Computed values

Calculations on Zr₂CoNi [P2₁/m] with PBEsol yield a Debye temperature ΘD from the average sound velocity of 291.0 K.
Calculations on Pb₂CdSTe₂ [P3̄m1] with r2SCAN yield a directional harmonic mean hole mass ⟨1/mh*⟩⁻¹ of 0.588 mₑ.
With r2SCAN, we obtain for LiNbO3-type LiUO₃ a largest on-site spin moment of 1.095 μB.
Calculations on a 2D sheet of Hf₂VSnS₈ [P2/m] (1 layer) with rVV10 yield a mean density of states in a window of roughly ±0.2 eV centred on EF of 0.293 states/eV per atom, a spin polarisation of the electronic states near the Fermi level of 98.18 % and a largest on-site spin moment of 1.006 μB.